Calculated properties

Formula & Space group & Case & Method & Remark & Result \\
\hline
Pb1 S1 Se3 Zn3 & P3m1, no. 156 & on the lattice of PbCd3SSe3 & DFT-HSE06 & - & calculated lowest direct band-gap energy E$_{dir}$ 1.790 eV; hole effective mass (harmonic mean over directions) 0.759 mₑ \\
AgZnSbSe2 & P21/m & on the lattice of AgHgSbSe2 & DFT-r2SCAN & doubtful: it relaxed to a cell whose proportions differ from the given one's by over 8% & calculated lowest direct band-gap energy E$_{dir}$ 1.146 eV \\
Bi1 H1 In1 Rb1 & P3m1, no. 156 & on the lattice of RbGaBiH & SG4 & - & calculated lowest direct band-gap energy E$_{dir}$ 0.341 eV \\
Ga1 O3 Y1 & Pm$\bar{3}$m, no. 221 & - & DD-RSH-CAM & - & calculated lowest direct band-gap energy E$_{dir}$ 5.975 eV \\
Cd1 Hg1 S1 Se1 & Ima2, no. 46 & +2% biaxial strain in the (001) plane & B3LYP & - & calculated lowest direct band-gap energy E$_{dir}$ 1.059 eV \\
K2 Nb1 O6 Ta1 & Cm, no. 8 & - & evGW0@r2SCAN & - & calculated lowest direct band-gap energy E$_{dir}$ 4.013 eV \\
Sr2Al2Te5 & P-3m1 & on the lattice of Ca2Al2Te5 & HSE06+D3(BJ) & - & calculated lowest direct band-gap energy E$_{dir}$ 1.058 eV \\
Au4AlGa3Te8 & P1 & on the lattice of Ag4AlGa3Te8 & DFT-PBEsol & - & calculated lowest direct band-gap energy E$_{dir}$ 0.392 eV \\
Be1 Hg1 Se4 Sn1 & I$\bar{4}$, no. 82 & - & revM11 & - & calculated lowest direct band-gap energy E$_{dir}$ 5.685 eV \\
As4 Co3 Ir1 Ti4 & P$\bar{4}$3m, no. 215 & - & evGW0@r2SCAN & - & calculated lowest direct band-gap energy E$_{dir}$ 1.740 eV; median of the energy distribution of optical transitions 4.197 eV \\
CH3Cl3Sn & Pnma & at 2 GPa & HSE06+D3 & - & calculated lowest direct band-gap energy E$_{dir}$ 5.153 eV \\
Ag1 Al1 Cd2 Se4 & I$\bar{4}$2m, no. 121 & - & DFT-r2SCAN & - & calculated lowest direct band-gap energy E$_{dir}$ 1.292 eV \\
CaPbHgO2Cl2 & Cm & - & HLE17 & - & calculated lowest direct band-gap energy E$_{dir}$ 3.464 eV \\
delafossite LaCuO$_{2}$ & R$\bar{3}$m, no. 166 & +3% biaxial strain in the (11-20) plane, other dimensions held & r2SCAN0 & - & calculated lowest direct band-gap energy E$_{dir}$ 5.093 eV \\
Al2 In1 N4 Y1 & P3m1, no. 156 & - & DFT (LDA) & - & calculated lowest direct band-gap energy E$_{dir}$ 1.339 eV \\
ZnVPO6 & Cm & - & DFT-PBEsol & - & calculated lowest direct band-gap energy E$_{dir}$ 2.242 eV \\